Calculated properties

When thermal atomic layer deposition of Rh on Rh(111) using RhH(PF3)4 and 1,3-cyclohexadiene (doses: 10 Pa for 2 s then 100 Pa for 10 s, with 5 s purges, chd: 1,3-cyclohexadiene) is calculated with a mean-field microkinetic model on r²SCAN+rVV10//rev-vdW-DF2 (worse than guessing on published processes) (remark: this model missed its lab check; the slab's lower magnetic state isn't used; no growth of Rh, with solid Rh2P favoured; that may be false, as this functional puts deposition too far uphill; the precursor alone deposits more if its residues can form a compound), the net Rh growth per cycle (400 °C) is 0.00 atoms/nm².